Calculated properties

According to r2SCAN meta-GGA, Pb6STe4Se (Cm) has a mixing enthalpy with respect to C2/m Pb$_{6}$STe$_{5}$ and C2/m Pb$_{6}$SSe$_{5}$ of 3.802 meV per atom.